DFT results

Q: What does ωB97M-V//ωB97X-D3(BJ) give for the reaction TiO(OH)2(g) + e⁻ → TiO(OH)⁻(g) + OH(g) (remark: not checked against measurements; a ground state's spin is unsure)?
A: The thermodynamic threshold (T = 0 K) is 4.11 eV.

Task: estimate the B2GP-PLYP-D3(BJ)//ωB97X-D3(BJ) result for the gas-phase reaction e + HfClBr → HfBr + Cl⁺ + 2e (remark: not checked against measurements; spin-contaminated).
Answer: thermodynamic threshold (T = 0 K) 18.17 eV

Q: What does ωB97M-V//ωB97X-D3(BJ) give for the gas-phase dissociative ionization e⁻ + SiMe(OMe)2 → SiMe(OMe)⁺ + OCH3 + 2 e⁻ (remark: not checked against measurements)?
A: The thermodynamic threshold (T = 0 K) is 11.06 eV.

Task: estimate the B2GP-PLYP-D3(BJ)//ωB97X-D3(BJ) result for dissociative electron attachment to gas-phase WSF2 yielding WSF⁻ + F (remark: not checked against measurements; a ground state's spin is unsure).
Answer: thermodynamic threshold (T = 0 K) 4.17 eV

Q: What does B2GP-PLYP-D3(BJ)//ωB97X-D3(BJ) give for the gas-phase dissociative ionization e⁻ + ZrCl4(SMe2) → ZrCl4 + Me2S⁺ + 2 e⁻ (remark: not checked against measurements)?
A: The thermodynamic threshold (T = 0 K) is 9.40 eV.

Task: estimate the PBE0-D3(BJ)//ωB97X-D3(BJ) result for the gas-phase dissociative ionization e⁻ + Mo(EtCp)(CO)2(NO) → Mo(CO)2(NO)⁺ + EtCp + 2 e⁻ (remark: not checked against measurements).
Answer: thermodynamic threshold (T = 0 K) 11.73 eV

Q: What does PBE0-D3(BJ)//ωB97X-D3(BJ) give for the gas-phase dissociative ionization e⁻ + MoO2 → MoO + O⁺ + 2 e⁻ (remark: not checked against measurements)?
A: The thermodynamic threshold (T = 0 K) is 19.99 eV.

Q: What does CCSD(T)//ωB97X-D3(BJ) give for dissociative electron attachment to gas-phase SO2F yielding SOF⁻ + O (remark: not checked against measurements)?
A: The thermodynamic threshold (T = 0 K) is 2.26 eV.

Q: What does B2GP-PLYP-D3(BJ)//ωB97X-D3(BJ) give for the gas-phase dissociative ionization e⁻ + SiH2(NH2)2 → SiH2(NH2)⁺ + NH2 + 2 e⁻ (remark: not checked against measurements)?
A: The thermodynamic threshold (T = 0 K) is 11.13 eV.

Task: estimate the B2GP-PLYP-D3(BJ)//ωB97X-D3(BJ) result for the reaction Hf(SiH3)Cl3(g) + e⁻ → HfCl3⁻(g) + SiH3(g) (remark: not checked against measurements).
Answer: thermodynamic threshold (T = 0 K) 1.38 eV

Q: What does B2GP-PLYP-D3(BJ)//ωB97X-D3(BJ) give for the gas-phase dissociative electron attachment e⁻ + SnCl3(StBu) → SnCl2(StBu) + Cl⁻ (remark: not checked against measurements)?
A: The thermodynamic threshold (T = 0 K) is 0.03 eV.

Task: estimate the r²SCAN-D4//ωB97X-D3(BJ) result for the gas-phase dissociative ionization e⁻ + SiMe3(OMe) → SiMe3 + OCH3⁺ (rearranged) + 2 e⁻ (remark: not checked against measurements).
Answer: thermodynamic threshold (T = 0 K) 12.14 eV

Task: estimate the PBE0-D3(BJ)//ωB97X-D3(BJ) result for the gas-phase dissociative electron attachment e⁻ + RhBr2 → RhBr⁻ + Br (remark: not checked against measurements).
Answer: thermodynamic threshold (T = 0 K) 1.12 eV

Q: What does PBE0-D3(BJ)//ωB97X-D3(BJ) give for the electron-induced dipolar dissociation of gaseous RuHCl into H⁻ and RuCl⁺ (remark: not checked against measurements; a ground state's spin is unsure)?
A: The thermodynamic threshold (T = 0 K) is 9.92 eV.

Q: What does r²SCAN-D4//ωB97X-D3(BJ) give for the gas-phase dissociative ionization e⁻ + Ru(PhEt)(C4H6) → Ru(PhEt) + 1,3-C4H6⁺ + 2 e⁻ (PhEt: ethylbenzene, ligand: butadiene) (remark: not checked against measurements)?
A: The thermodynamic threshold (T = 0 K) is 12.31 eV.

Q: What does ωB97M-V//ωB97X-D3(BJ) give for the gas-phase dissociative electron attachment e⁻ + CFBrI2 → CBrI2 + F⁻ (remark: not checked against measurements)?
A: The thermodynamic threshold (T = 0 K) is 1.02 eV.

Q: What does CCSD(T)//ωB97X-D3(BJ) give for dissociative electron attachment to gas-phase MnCl2 yielding Cl⁻ and MnCl (remark: not checked against measurements)?
A: The thermodynamic threshold (T = 0 K) is 0.98 eV.

Q: What does B2GP-PLYP-D3(BJ)//ωB97X-D3(BJ) give for dissociative electron attachment to gas-phase AlF3(THF) yielding AlF3⁻ and tetrahydrofuran (thf: tetrahydrofuran) (remark: not checked against measurements)?
A: The thermodynamic threshold (T = 0 K) is 0.78 eV.

Task: estimate the B2GP-PLYP-D3(BJ)//ωB97X-D3(BJ) result for the gas-phase dissociative ionization e⁻ + BCl(OEt) → B(OEt)⁺ + Cl + 2 e⁻ (remark: not checked against measurements).
Answer: thermodynamic threshold (T = 0 K) 11.78 eV

Q: What does ωB97M-V//ωB97X-D3(BJ) give for the gas-phase dissociative ionization e⁻ + BF(OH2) → B(OH2)⁺ + F + 2 e⁻ (remark: not checked against measurements; the neutral has a lower form)?
A: The thermodynamic threshold (T = 0 K) is 13.80 eV.

Q: What does r²SCAN-D4//ωB97X-D3(BJ) give for the gas-phase reaction e + ClO3F → ClO3 + F⁺ + 2e (remark: not checked against measurements)?
A: The thermodynamic threshold (T = 0 K) is 20.23 eV.

Q: What does CCSD(T)//ωB97X-D3(BJ) give for the electron-induced dipolar dissociation of gaseous TeOCl2 into O⁻ and TeCl2⁺ (remark: not checked against measurements)?
A: The thermodynamic threshold (T = 0 K) is 11.20 eV.

Q: What does CCSD(T)//ωB97X-D3(BJ) give for the gas-phase dissociative ionization e⁻ + GeF2Br2 → GeF2Br + Br⁺ + 2 e⁻ (remark: not checked against measurements)?
A: The thermodynamic threshold (T = 0 K) is 15.00 eV.

Q: What does PBE0-D3(BJ)//ωB97X-D3(BJ) give for the gas-phase dissociative electron attachment e⁻ + SnCl2(OMe) → SnCl(OMe) + Cl⁻ (remark: not checked against measurements)?
A: The thermodynamic threshold (T = 0 K) is -1.65 eV.